α-Ga2O3 (R-3c) with Si on 6.25% of the Ga sites (2.6×10²¹ cm⁻³), periodic array of neutral dopants, at the undoped r2SCAN lattice, no spin-orbit coupling by TASK on r2SCAN geometries (remark: the same calculation in HSE06 missed its lab check) → Fermi energy EF above the valence-band maximum (VBM) 6.115 eV, electron optical effective mass 0.553 m_0, unscreened plasma energy ħω_p 2.54 eV